Q: What does r2SCAN+rVV10 give for Ge(111), with one Cl on each top Ge atom, after adsorbing 6.4 Cl per nm² (1.25 nm² cell) (remark: a rebuilt layer, which a real surface needn't reach; from a provisional projection)?
A: The initial mean ICOHP of intact Ge–Ge backbonds, surface Ge later bonded to 1 added Cl is -5.25 eV and the final-state average ICOHP of the unbroken back bonds to Ge of surface Ge atoms having 1 added Cl neighbors is -4.78 eV.